[DFT (LDA)] PtZn4Ag4 intermetallic in No. 8 (remark: doubtful: the cells may differ in a second way, such as a distortion that only some of them made, so their differences needn't come from the stated change): D(E) averaged from about 0.4 eV below to about 0.4 eV above EF = 0.283 states/eV per atom
[DFT-HSE06] Mg2YPd5 intermetallic in No. 139, indium on the magnesium site (In_{Mg}), 1/8 substitution: D(E) averaged from about 0.4 eV below to about 0.4 eV above EF = 0.269 states/eV per atom
[DFT-PBEsol] Ba3Sr2In4 in P-3m1, Na substituting for Sr, 1 in 8: D(E) averaged from about 0.4 eV below to about 0.4 eV above EF = 0.744 states/eV per atom
[DFT-PBEsol] niobium palladium antimonide (Nb2Pd9Sb) in No. 123: D(E) averaged from about 0.4 eV below to about 0.4 eV above EF = 0.716 states/eV per atom
[DFT (LDA)] palladium sulfide (Pd5S2) in No. 2, copper on the palladium site (Cu_{Pd}) (10-fold site), 1/20 substitution (remark: doubtful: the average over energy may be far from the value at the Fermi level itself, and can even change the other way): D(E) averaged from about 0.4 eV below to about 0.4 eV above EF = 0.597 states/eV per atom
[r2SCAN+D3(BJ)] AuSb2F12 in P-1, neutral H interstitial, 30-atom cell (remark: doubtful: the average over energy may be far from the value at the Fermi level itself, and can even change the other way): D(E) averaged from about 0.4 eV below to about 0.4 eV above EF = 0.205 states/eV per atom
[DFT-PBEsol] ordered LaAs0.8Sb0.2 in No. 71 (remark: doubtful: it relaxed to a cell whose proportions differ from the given one's by over 8%): D(E) averaged from about 0.4 eV below to about 0.4 eV above EF = 0.206 states/eV per atom
[MS-PBEl] Ti6Ru5Ir in Immm: D(E) averaged from about 0.4 eV below to about 0.4 eV above EF = 0.442 states/eV per atom
[r2SCAN+SOC] titanium gold hydride (Ti3AuH3) in No. 223, neutral gold vacancy (V_{Au}), simulation box of 28 atoms: D(E) averaged from about 0.4 eV below to about 0.4 eV above EF = 0.648 states/eV per atom
[r2SCAN-L] calcium sulfide (Ca2S) in No. 166: D(E) averaged from about 0.4 eV below to about 0.4 eV above EF = 0.429 states/eV per atom
[DFT-r2SCAN] Zr3Co2PdAl3 in P31m, neutral Zr vacancy, 27-atom cell: D(E) averaged from about 0.4 eV below to about 0.4 eV above EF = 0.681 states/eV per atom
[revTPSS] Mg4RhPd2Ag intermetallic in No. 166: D(E) averaged from about 0.4 eV below to about 0.4 eV above EF = 0.400 states/eV per atom